Te, (0001) thin film, thickness ~12 Å, Se replacing the outermost Te atoms
functional: HSE03
calculated band gap: 0.00 eV

zincblende AlAs, (1 1 0) surface, film thickness 10.0 Å
functional: HSE06 hybrid DFT
calculated band gap: 1.39 eV
experiment: bulk AlAs (F-43m): band gap = 2.16 eV (approximate)

Cd<sub>2</sub>SSe [P4/mmm]
functional: DFT (PBE)
calculated band gap: 0.00 eV

tantalum niobium nitride TaNb<sub>2</sub>N<sub>5</sub> [Cmc2<sub>1</sub>]
functional: DFT (PBEsol)
calculated band gap: 0.85 eV